Calculated properties

With PET-OMat-S (machine-learned potential), we obtain for BeO (P42/mnm) (+1% biaxial strain in the (001) plane) a strain energy E$_s$ of 1.892 meV per atom and an average of the two in-plane principal stresses (tension taken as positive) of 4.119 GPa.
With PET-OMAD-S (machine-learned potential), we obtain for HfW3C2 (P63/mmc) (+2% biaxial strain in the (0001) plane, other dimensions held) a strain energy E$_s$ of 15.47 meV per atom and an average of the two in-plane principal stresses (tension taken as positive) of 9.045 GPa.
With PET-OMat-S (machine-learned potential), we obtain for Hf$_2$MgO$_5$ (Cmcm, orthorhombic) (ε = +2.25% along [001], all other strain components zero) a strain energy E$_s$ of 4.974 meV per atom and a uniaxial stress (+ tensile, − compressive) of 5.188 GPa.
Calculations on TiZrPb$_2$O$_6$ (Pmm2, orthorhombic) (biaxially strained by +4.5% in the (001) plane) with SevenNet-0 (machine-learned potential) (remark: doubtful: the cells may differ in a second way, such as a distortion that only some of them made, so their differences needn't come from the stated change) yield a strain energy E$_s$ of 10.93 meV per atom.
Calculations on AgMo (Cmmm, orthorhombic) (biaxially strained by +1.6% in the (001) plane) with PET-OMat-S (machine-learned potential) yield a strain energy E$_s$ of 7.051 meV per atom and an average of the two in-plane principal stresses (tension taken as positive) of 4.161 GPa.
Calculations on InAu$_2$ (Amm2, orthorhombic) (biaxially strained by +3% in the (001) plane) with PET-MAD-S 1.6 (machine-learned potential) yield a strain energy E$_s$ of 3.978 meV per atom and an average of the two in-plane principal stresses (tension taken as positive) of 1.115 GPa.
With DFT-LDA, we obtain for Mo3InSe3 (P63/m) (+1.5% uniaxial strain along [11-20]) a strain energy E$_s$ of 0.501 meV per atom and a uniaxial stress (+ tensile, − compressive) of 0.518 GPa.
With rigid-ion Morse (force field), we obtain for Ba2TiSnO6 (Pmm2) (+0.75% biaxial strain in the (001) plane) (remark: doubtful) a strain energy E$_s$ of 1.202 meV per atom and an average of the two in-plane principal stresses (tension taken as positive) of 1.888 GPa.
With SevenNet-l3i5 (machine-learned potential), we obtain for Zr$_2$HfN$_3$ (P$\bar{3}$m1, trigonal) (-3% equibiaxial strain in (0001), other strain components zero) a strain energy E$_s$ of 40.92 meV per atom and an average of the two in-plane principal stresses (tension taken as positive) of -19.10 GPa.
With CHGNet 0.3.0 (machine-learned potential), we obtain for HfTiN2 (P-6m2) (-3% biaxial strain in the (10-10) plane, other dimensions held) a strain energy E$_s$ of 37.71 meV per atom and an average of the two in-plane principal stresses (tension taken as positive) of -19.41 GPa.
Calculations on Bi$_2$Te$_2$S (R$\bar{3}$m, rhombohedral) (biaxially strained by -0.8% in the (0001) plane) with CHGNet 0.3.0+D3(BJ) (machine-learned potential) yield a strain energy E$_s$ of 0.320 meV per atom and an average of the two in-plane principal stresses (tension taken as positive) of -0.211 GPa.
Calculations on ordered MoSe$_{0.5}$Te$_{1.5}$ (P3m1, trigonal) (+1.6% uniaxial deformation along [0001]) with rev-vdW-DF2 yield a strain energy E$_s$ of 0.677 meV per atom and a uniaxial stress (+ tensile, − compressive) of 0.656 GPa.